ωB97X-D3(BJ) gives gaseous Sn(OMe)2⁺ (doublet, rearranged, cation of: dimethoxotin) a d_min(Sn–O) of 1.948 Å.

PBE0-D3(BJ) gives gaseous [Sn(OEt)4]2 a shortest Sn-O distance, centre to ligand of 1.954 Å, a longest Sn-O bond length, centre to ligand of 2.163 Å, a central Sn atomic charge from intrinsic atomic orbitals of 1.79 e, a Q_Bader of the central Sn of 2.52 e and a separation of the two central atoms of 3.432 Å.

ωB97X-D3(BJ) predicts that gaseous Sn(OH)(dmap)⁻ (doublet, rearranged, anion of: (1-dimethylamino-2-propoxo)(hydroxo)tin) (remark: the ion is at best metastable) has a d_min(Sn–O) of 2.068 Å and a Sn–N distance of 4.524 Å.

PBE0-D3(BJ) gives gaseous Sn(OtBu)2 a shortest Sn-O distance, centre to ligand of 1.964 Å, a longest Sn-O bond length, centre to ligand of 1.991 Å, a central Sn atomic charge from intrinsic atomic orbitals of 0.92 e and a Q_Bader of the central Sn of 1.30 e.

PBE0-D3(BJ) predicts that gaseous Sn(dmamp)2 (dmamp: 1-dimethylamino-2-methyl-2-propoxo) has a shortest Sn-O distance, centre to ligand of 2.042 Å, a longest Sn-O bond length, centre to ligand of 2.060 Å, a shortest Sn-N distance, centre to ligand of 2.457 Å, a longest Sn-N bond length, centre to ligand of 2.575 Å, a central Sn atomic charge from intrinsic atomic orbitals of 0.78 e and a Q_Bader of the central Sn of 1.29 e.

ωB97X-D3(BJ) predicts that gaseous Sn(OMe)2 (name: dimethoxotin) has a length of the shortest bond between central Sn and ligand O of 1.958 Å, a max. central atom-ligand distance d(Sn-O) of 1.982 Å and a ∠O–Sn–O of 95 degrees.

ωB97X-D3(BJ) gives gaseous SnO(OH)⁺ (singlet, rearranged, cation of: hydroxooxotin) a d_min(Sn–O) of 1.988 Å.

PBE0-D3(BJ) gives gaseous Sn(hfac)2 (hfac: hexafluoroacetylacetonato) a shortest Sn-O distance, centre to ligand of 2.161 Å, a longest Sn-O bond length, centre to ligand of 2.300 Å, a central Sn atomic charge from intrinsic atomic orbitals of 1.05 e and a Q_Bader of the central Sn of 1.50 e.